{"compound": "aluminum nitride", "system": "Y–Zr complex (YAl–ZrAl), charge 0, spin 1/2, about Cs symmetry, nucleus: N with 3 Al at 1.88 to 1.90 Å, 1 Zr at 2.15 Å and 1 Y at 2.93 Å, 2.15 Å from the atom with the most spin", "method": "PBEsol on HSE06 geometries", "isotropic part of the nitrogen-14 hyperfine tensor [MHz]": -1.44, "axial part b of the ¹⁴N hyperfine interaction (A∥ = a_iso + 2b) [MHz]": 2.00, "e²Qq/h (¹⁴N) [MHz]": -0.79, "site spin magnetisation (Voronoi-cell integration) [electrons]": 0.063}